Compound & Space group & Case & Functional & Remark & Result \\
\hline
FePd2Ni6 & C2/m & (010) surface, 5.3 Å film & HSE03 & - & magnetization M 1.08 μ_B/atom \\
CoTeS & P3m1, No. 156 & freestanding sheet, 1 ML & LDA & doubtful: it includes the strain energy of another functional's geometry & ΔH$_f$ -0.28 eV atom⁻¹ \\
W$_2$Mo$_3$S$_6$Se$_4$ & Cm, No. 8 & - & r2SCAN+D3(BJ) & - & unit-cell parameter a 15.79 angstrom; b-axis length 3.223 angstrom; c 11.21 angstrom; volumetric mass density 6.781 g cm⁻³; average nearest-neighbor distance 2.431 angstrom; conventional-cell β 92.08 degrees \\
Na3Tl2Br5 & C2/m & (100) surface, 12.6 Å film & HSE03+SOC & - & conduction band minimum below the vacuum level 2.96 eV \\
RhGaSe$_3$ & - & freestanding sheet & LDA & - & ionization potential 5.68 eV \\
orthorhombic perovskite SmScO$_3$ & - & - & HSE06 & - & largest on-site spin moment 4.899 μB \\
ScNi9In2 & C2/m & Ga substituting for In, 1 in 6 & PBEsol & - & density of states N(E) averaged over approximately E$_F$ ± 0.4 eV 1.143 states/eV per atom; spin polarization P close to the Fermi level -17.00 %; total spin magnetic moment of the cell 5.667 μB; largest on-site spin moment 0.266 μB \\
Ga$_6$Al$_2$NP$_7$ & Pm, No. 6 & point defect $\mathrm{H_{i}}^{×}$, calculated in a cell of 32 atoms & r²SCAN & - & largest displacement of a host atom 0.514 angstrom \\